DFT results

[r2SCAN meta-GGA] HfSnO4 (space group Cmmm): depth of the hole polaron level = 1.39 eV, self-trapping energy for holes = 0.29 eV
[r2SCAN+rVV10] monoclinic Ba₂VS₄ (space group P2₁/m, #11): E_form = -1.91 eV per atom
[r2SCAN+rVV10] orthorhombic Bi₃GeSe₆ (space group Cmc2₁, #36): atomic volume = 28.3 Å3/atom
[r2SCAN meta-GGA] monoclinic Ti₆CSe₂ (space group C2/m, #12): E_form = -0.86 eV per atom
[HSE06 hybrid DFT] hexagonal Ca₃GaN₃ (space group P6₃/m, #176): computed smallest direct gap = 2.14 eV, bandgap calculated with spin–orbit coupling (SOC) = 1.86 eV
[r2SCANh] triclinic Ag₇Cd₄SnGe₄S₁₆ (space group P1, #1): atomic volume = 23.4 Å3/atom
[PBE0] Ga15CrSi16O48 (space group Cm): computed energy band gap = 3.66 eV
[HSE06 hybrid DFT] In2AlN3 (space group Cmc21): computed energy band gap = 2.10 eV
[r2SCAN+rVV10] tetragonal ordered AgIn₀.₅Al₀.₅Se₂ (101) surface (space group I4̄, #82): γ_surf = 0.47 J/m^2
[DFT (PBEsol)] Nb3AlC (space group Cmcm): bulk elastic modulus = 198 GPa
[r2SCAN meta-GGA] Zr3NbC2N2 (space group R-3m): shear elastic modulus = 175 GPa, tensile modulus = 428 GPa
[r2SCAN meta-GGA] orthorhombic Mg₆PtAg₅ (space group Cmmm, #65): crystallographic density Dx = 6.94 g cm⁻³, decomposition energy ΔEd (compound minus competing phases) = 3 meV atom⁻¹, cohesive energy per atom = 2.86 eV per atom, DOS(EF) = 0.30 per eV per atom
[r2SCAN meta-GGA] trigonal Zr₈In₄CN₃ (space group P3̄m1, #164), neutral N vacancy defect (Vac_N): change in total supercell magnetisation on introducing a vacancy = 0.00 μB
[r2SCAN meta-GGA] cubic Y₁₆CuZn₇S₃₂ (100) surface (space group P4̄3m, #215): γ_surf = 0.58 J/m^2
[HSE06 hybrid DFT] trigonal Rb₂Ga₄O₇ (space group P3̄1m, #162): computed smallest direct gap = 4.74 eV
[r2SCAN+U] triclinic Ca₈La₈Co₇RhNb₈O₄₈ (space group P1, #1): shear elastic modulus = 65 GPa, tensile modulus = 171 GPa